Si5Ge3/GaIn3As4 heterostructure with a cation-first interface and −1.2% strain in GaIn3As4 by PBEsol -> magnitude of the barrier-layer strain ε_b 6.95 %